Calculated properties

r²SCAN+U gives BiMnO(PO$_4$) in P2$_1$/c a rms displacement at 298 K (Bi, a) of 0.085 Å, a rms displacement at 298 K (Bi, b) of 0.079 Å, a rms displacement at 298 K (Bi, c) of 0.082 Å, a rms displacement at 298 K (Mn, a) of 0.083 Å, a rms displacement at 298 K (Mn, b) of 0.089 Å and a rms displacement at 298 K (Mn, c) of 0.091 Å.
r2SCAN gives NaBaAlS$_3$ in Pnma a rms displacement at 298 K (Na, a) of 0.173 Å, a rms displacement at 298 K (Na, b) of 0.156 Å, a rms displacement at 298 K (Na, c) of 0.194 Å, a rms displacement at 298 K (Ba, a) of 0.113 Å, a rms displacement at 298 K (Ba, b) of 0.099 Å and a rms displacement at 298 K (Ba, c) of 0.119 Å.
r2SCAN gives SrCa$_2$V$_2$O$_8$ in R-3 a rms displacement at 298 K (O, c) of 0.097 Å and a rms displacement at 298 K (O, perpendicular to c) of 0.118 Å.
r²SCAN+U gives Sr$_2$FeRhO$_6$ in R-3 a rms displacement at 298 K (Sr, c) of 0.086 Å, a rms displacement at 298 K (Sr, perpendicular to c) of 0.085 Å, a rms displacement at 298 K (Fe, c) of 0.063 Å, a rms displacement at 298 K (Fe, perpendicular to c) of 0.064 Å, a rms displacement at 298 K (Rh, c) of 0.053 Å and a rms displacement at 298 K (Rh, perpendicular to c) of 0.053 Å.
r2SCAN gives BaSeO$_4$ in P2$_1$/c a rms displacement at 298 K (Ba, a) of 0.100 Å, a rms displacement at 298 K (Ba, b) of 0.096 Å, a rms displacement at 298 K (Ba, c) of 0.094 Å, a rms displacement at 298 K (Se, a) of 0.091 Å, a rms displacement at 298 K (Se, b) of 0.093 Å and a rms displacement at 298 K (Se, c) of 0.091 Å.
r2SCAN predicts that RbZnBP$_2$O$_8$ in P-1 has a rms displacement at 298 K (Rb, a) of 0.155 Å, a rms displacement at 298 K (Rb, b) of 0.170 Å, a rms displacement at 298 K (Rb, c) of 0.176 Å, a rms displacement at 298 K (Zn, a) of 0.107 Å, a rms displacement at 298 K (Zn, b) of 0.107 Å and a rms displacement at 298 K (Zn, c) of 0.101 Å.
r²SCAN+rVV10 gives BaSb in P-6m2 a rms displacement at 298 K (Ba, c) of 0.121 Å, a rms displacement at 298 K (Ba, perpendicular to c) of 0.112 Å, a rms displacement at 298 K (Sb, c) of 0.112 Å and a rms displacement at 298 K (Sb, perpendicular to c) of 0.119 Å.
r²SCAN+U gives FrLuMo$_2$O$_8$ in P-3m1 a rms displacement at 298 K (Fr, c) of 0.135 Å, a rms displacement at 298 K (Fr, perpendicular to c) of 0.182 Å, a rms displacement at 298 K (Lu, c) of 0.134 Å, a rms displacement at 298 K (Lu, perpendicular to c) of 0.093 Å, a rms displacement at 298 K (Mo, c) of 0.117 Å and a rms displacement at 298 K (Mo, perpendicular to c) of 0.101 Å.